Computed values

ωB97M-V//r2SCAN+rVV10 run on a-SiO₂ with an OH site density of 4.1 sites/nm², reaction C8H11O2Si* + H2O → C8H12O3Si + H* at a full inhibitor layer of trimethoxy(phenyl)silane (bound by SiPh(OMe)3 + H* → SiC8H11O2* + CH4O; 2.1 per nm²), 1.45 nm² surface unit cell (remark: r2SCAN+rVV10 missed its lab check on layers' densities and losses; one patch of a glass that a learned potential made; the slab has a lower form) finished: reaction energy (from the separated reactants to the adsorbed products) = -0.12 eV, reaction energy (from the separated reactants to the separated products) = 0.99 eV, desorption energy of the gaseous product = 1.11 eV
r2SCAN+rVV10 run on bare molybdenum(110), reaction Mo(CO)6 → Mo(CO)5* + CO* at a full inhibitor layer of N,N-dimethylaniline (bound by PhNMe2 → C8H10N* + ½ H2; 2.0 per nm²), less one molecule per cell,, 1.54 nm² surface unit cell (remark: not checked against measurements) finished: reaction energy (from the separated reactants to the adsorbed products) = -5.80 eV
optB88-vdW//r2SCAN+rVV10 run on amorphous Si₃N₄ surface with 4.3 NH₂ nm⁻² and 4.3 NH nm⁻², reaction [C8H17O3P]H* + Hf(NMe2)4 → [C8H17O3P]Hf(NMe2)3* + HNMe2 (Hf(NMe2)4 = tetrakis(dimethylamido)hafnium) at a full inhibitor layer of octylphosphonic acid (bound by OctPO3H2 + NH2* → PC8H18O3* + NH3; 4.3 per nm²), less one molecule per cell,, 1.16 nm² surface unit cell (remark: not checked against measurements; its edge-sharing tetrahedra may be unusually reactive; one patch of a glass that a learned potential made; the reference layer relaxed to a lower form; the slab has a lower form) finished: reaction energy (from the separated reactants to the adsorbed products) = -0.55 eV, reaction energy (from the separated reactants to the separated products) = 0.19 eV
rev-vdW-DF2//r2SCAN+rVV10 run on a-HfO₂ with an OH site density of 6.7 sites/nm², reaction [C4H9S]* + HfCpCl3 → Cl* + [C4H9S]Hf(C5H5)Cl2 (HfCpCl3 = trichloro(cyclopentadienyl)hafnium) at a full inhibitor layer of butanethiol (bound by BuSH + OH* → C4H9S* + H2O; 3.3 per nm²), 1.19 nm² surface unit cell (remark: not checked against measurements; in the adsorbed product the ligand only bridges to the surface; one patch of a glass that a learned potential made) finished: reaction energy (from the separated reactants to the adsorbed products) = -0.33 eV
r2SCAN+rVV10 run on bare Ru(0001), reaction Cu(hfac)2 → Cu(hfac)* + hfac* (Cu(hfac)2 = bis(hexafluoroacetylacetonato)copper) at a full inhibitor layer of aniline (bound by aniline → C6H6N* + ½ H2; 1.9 per nm²), less one molecule per cell,, 1.57 nm² cell (remark: not checked against measurements) finished: reaction energy (from the separated reactants to the adsorbed products) = -4.34 eV
r2SCAN+rVV10 run on amorphous MoO₃ with an OH density of 4.1 nm⁻², as a model of native Mo oxide, reaction RuCp2 → Ru(C5H5)* + C5H5* (RuCp2 = bis(cyclopentadienyl)ruthenium), 1.46 nm² surface unit cell (remark: not checked against measurements; one patch of a glass that a learned potential made) finished: reaction energy (from the separated reactants to the adsorbed products) = 1.61 eV
optB88-vdW//r2SCAN+rVV10 run on disordered RuO2 layer on Ru(0001), with 3.8 OH per nm² (a model of ruthenium's native oxide), carrying the product of O-H* + Ru(tmm)(CO)3 → O-Ru(CO)3(tmm·H)*, reaction Ru(CO)3(tmm·H)* + H2 → RuH(CO)3* + tmm·H2, 1.57 nm² surface unit cell (remark: not checked against measurements; its electronic state is in doubt; one patch of a glass that a learned potential made) finished: reaction energy (from the separated reactants to the adsorbed products) = -0.62 eV, reaction energy (from the separated reactants to the separated products) = 0.85 eV, reaction energy (from the separated reactants to the separated products, with the surface annealed) = 0.42 eV, desorption energy of the gaseous product = 1.47 eV
rev-vdW-DF2//r2SCAN+rVV10 run on clean (100)-oriented TiN surface, reaction Ru(tmm)(CO)3 → Ru(tmm)(CO)2* + CO* (Ru(tmm)(CO)3 = tricarbonyl(trimethylenemethane)ruthenium) at a full inhibitor layer of dichlorodimethylsilane (bound by SiMe2Cl2 → SiC2H6Cl* + Cl*; 1.7 per nm²), less one molecule per cell,, 1.78 nm² surface unit cell (remark: not checked against measurements) finished: reaction energy (from the separated reactants to the adsorbed products) = 0.00 eV